crystal	system	method	remark	minimum S–O bond length [Å]	longest S–O bond length [Å]	S(adsorbate)-Si(surface) bond distance [Å]	Δz above the uppermost heavy atom of the adsorbate-free surface [Å]
Cl-terminated Si(100)-(2×1) (one Cl per dimer atom)	S atom (in O2S; bonded to 2 O, and to Si of the surface) of reacted SO2 (inserted into a surface Si-Si bond), θ = 0.85 nm⁻²	r²SCAN+rVV10	other products may be lower	1.48	1.65	2.25	-0.2